Computed values

## (100)-oriented Ca$_{2}$Pt$_{2}$In surface [C2/c], 19.3-Å-thick slab
r2SCAN+SOC results
remark: doubtful: it includes the strain energy of another functional's geometry
surface formation energy: 1.1 J/m2